* CsAlGeO4 (P21): DFT-r2SCAN net moment 0.00 μB per atom